Within GGA-PBEsol, Cr2C in Pnnm is found to have a calculated band-gap energy of 0.00 eV.
Gd1 Ni2 in Fd-3m was studied in r²SCAN, where its formation enthalpy equals -0.33 eV/atom.
Interstitial O in MgZn2Te3 in Cc was studied in the study of a defect (r²SCAN+rVV10, against HSE06's band edges), where its formation energy of the defect with the Fermi level at mid-gap, under growth conditions that favour it equals 2.54 eV and its midgap interstitial formation energy E_form relative to the elemental phase equals -1.54 eV.
Within r²SCAN, a (231)-oriented surface of Ge1 Mn1 Rh1 in Ima2 is found to have a surface energy γ of 1.45 J/m^2.
A dilute Zn impurity in Cr3 Si4 in I4/mmm was studied in r²SCAN, where its E_sol(Zn) equals 0.83 eV, its Zn dissolution enthalpy under solute-saturated conditions equals 0.92 eV and its V(cell with one Zn solute) − V(pristine cell) equals 1.8 Å³.
A (332)-oriented surface of Pd1 Zr2 in I4/mcm was studied in r²SCAN+rVV10, where its work function Φ equals 3.95 eV.
As4 Ti1 Zr3 in Pm-3m was studied in r²SCAN, where its mass per unit volume equals 6.49 g/cm^3, its decomposition energy ΔE_d (compound minus competing phases) equals 84 meV atom⁻¹, its E_coh per atom equals 5.33 eV/atom and its D(E_F) equals 0.52 per eV per atom.
The (001) surface of V2Pt3 in I4/mmm was studied in GGA-PBEsol, where its work function Φ equals 4.80 eV.